Calculated properties

trigonal HgAcO<sub>6</sub>I (space group P312), -3% equibiaxial strain in (0001) | DFT-PBEsol | minimum optical phonon frequency ω<sub>min</sub> at the Γ point (imaginary modes negative) -49.84 cm-1 | orientationally averaged electronic relative permittivity ε<sub>r</sub>,∞ 4.193 | zero-frequency electronic refractive index (directional average) 2.048 | linear birefringence (e-ray index minus o-ray index) -0.100